Computed values

PBE run on Bi1 O4 V1 [Cmcm, #63] finished: formation enthalpy = -1.95 eV per atom